Simulation summary

InAlAsP [Pmm2] / PBE0@PBE / calculated smallest direct gap: 2.238 eV
Ruddlesden–Popper V2Sr3O7, ε_[001] = +1%, uniaxial / PET-OMAD-S (machine-learned potential) / energy relative to the unstrained cell: 0.718 meV/atom / uniaxial stress, positive in tension: 1.902 GPa